crystal & symmetry & system & theory & result \\
\hline
ZrNbWAl$_{9}$ & Fmm2, #42 & - & DFT-HSE06 & N(E) within ~0.4 eV of E$_{F}$ 0.139 states/eV per atom \\
V3CN2 & Ima2 & - & DFT-HSE06 & N(E) within ~0.4 eV of E$_{F}$ 0.183 states/eV per atom \\
LaNi$_{2}$As$_{2}$ & Fmmm, #69 & - & MS-PBEl & N(E) within ~0.4 eV of E$_{F}$ 0.525 states/eV per atom \\
Sr3Ca3Pt3Ag2Au & C2 & +2.4% biaxial strain in the (100) plane, other dimensions held & DFT-r2SCAN & N(E) within ~0.4 eV of E$_{F}$ 0.388 states/eV per atom; elastic strain energy 10.73 meV per atom; mean biaxial stress (tension positive) 2.545 GPa \\
Zr2Ta2SiGe & Imma & +2% biaxial strain in the (001) plane, other dimensions held & OFR2 & N(E) within ~0.4 eV of E$_{F}$ 0.462 states/eV per atom \\
Ca$_{2}$Ir$_{2}$Ag & Immm, #71 & - & DFT-r2SCAN & N(E) within ~0.4 eV of E$_{F}$ 0.489 states/eV per atom; largest normal-mode wavenumber at the simulation cell's Brillouin-zone center 235.4 1/cm \\
Mo$_{2}$C (molybdenum hemicarbide) & P-3m1, #164 & - & DFT-r2SCAN & N(E) within ~0.4 eV of E$_{F}$ 0.529 states/eV per atom \\
V$_{3}$Ta$_{2}$WC$_{6}$ & P4mm, #99 & - & AM05 & N(E) within ~0.4 eV of E$_{F}$ 0.478 states/eV per atom \\
Hf2ZrTe4SSe & Cm & - & rVV10 & N(E) within ~0.4 eV of E$_{F}$ 0.258 states/eV per atom; E$_{mix}$ (ref. Hf$_{2}$ZrS$_{5}$Se and Hf$_{2}$ZrTe$_{5}$Se, both Cm) 8.894 meV per atom \\
Ti$_{5}$VC$_{6}$ & P-3m1, #164 & - & DFT-r2SCAN & N(E) within ~0.4 eV of E$_{F}$ 0.218 states/eV per atom \\
LaCo$_{2}$Si$_{2}$ & Fmmm, #69 & - & DFT-HSE06 & N(E) within ~0.4 eV of E$_{F}$ 0.294 states/eV per atom; largest normal-mode wavenumber at the simulation cell's Brillouin-zone center 389.0 1/cm \\
Co$_{2}$ZnGe & Cmmm, #65 & - & HISS & N(E) within ~0.4 eV of E$_{F}$ 0.337 states/eV per atom \\
monoclinic Al1 Ga1 Sc6 Si4 & C2/m & +1.6% biaxial strain parallel to (001) & vdW-DF2 & N(E) within ~0.4 eV of E$_{F}$ 0.631 states/eV per atom; elastic strain energy 5.757 meV per atom; mean biaxial stress (tension positive) 2.986 GPa \\
Sc$_{4}$NbV$_{3}$Si$_{4}$ & I-42m, #121 & - & DFT-PBEsol & N(E) within ~0.4 eV of E$_{F}$ 0.828 states/eV per atom; spin polarisation near the Fermi level 0.16 %; largest normal-mode wavenumber at the simulation cell's Brillouin-zone center 372.6 1/cm; maximum local spin moment 0.134 μB \\
W$_{8}$AlC$_{3}$ & P422, #89 & - & MS-PBEl & N(E) within ~0.4 eV of E$_{F}$ 0.498 states/eV per atom \\
Zr$_{2}$TiRh$_{9}$ & P-3m1, #164 & - & GAM & N(E) within ~0.4 eV of E$_{F}$ 1.017 states/eV per atom \\